Computed values

(CH3)2NNH2* → N(CH3)2* + NH2* on Mo(110)
functional: harmonic transition-state theory on optB88-vdW//rev-vdW-DF2
remark: the same calculation in rev-vdW-DF2 missed its lab check on barriers
log₁₀ of the forward rate constant kf (s⁻¹) at 200 °C: 11.3
log₁₀ of the forward rate constant kf (s⁻¹) at 300 °C: 11.7
log₁₀ of the forward rate constant kf (s⁻¹) at 400 °C: 12.0
lg(k_rev/s⁻¹) at 300 °C, site-normalised, unit coverages: -10.5
log₁₀ of the surface reaction probability per collision from the gas phase at 300 °C: 0.0

reaction Ru(C2H5)Cp(CO)2* → Ru(C2H4)Cp(CO)2* + H* on Ru(0001) precovered with 5.0 O per nm², 1.59 nm² cell
functional: harmonic transition-state theory on optB88-vdW//rev-vdW-DF2
remark: the same calculation in rev-vdW-DF2 missed its lab check on clean surfaces' barriers; may be too fast, as any rise to the separated fragments isn't counted
log₁₀ of the forward rate constant kf (s⁻¹) at 200 °C: 3.4
log₁₀ of the forward rate constant kf (s⁻¹) at 300 °C: 4.8
log₁₀ of the forward rate constant kf (s⁻¹) at 400 °C: 5.9
log10 of the reactive uptake coefficient at 300 °C, excluding site blocking by the layer: 0.0